Calculated properties

Within r2SCAN+rVV10, Cd2SnSiAs4 (I-42m, no. 121) is found to have a Fermi-level density of states g(E_F) in the presence of SOC of 0.007 per eV per atom.
Within r2SCAN+rVV10, 1T-NiTe2 (P-3m1) is found to have a Fermi-level density of states g(E_F) in the presence of SOC of 0.54 per eV per atom.
ThCF (C2/m, no. 12) was studied in r2SCAN, where its Fermi-level density of states g(E_F) in the presence of SOC equals 0.21 per eV per atom.
BiMgO3 (Pnma, no. 62) was studied in r2SCAN, where its Fermi-level density of states g(E_F) in the presence of SOC equals 0.24 per eV per atom.